Calculated properties

Compound	Theory	Remark	Activation energy for migration along [1-10] [eV]	Activation energy for migration along [11-4] [eV]
diffusion of the Al vacancy along the Σ9 (221)[1-10] symmetric tilt grain boundary in CsCl-type RuAl	RPBE	not checked against measurements	1.49	2.19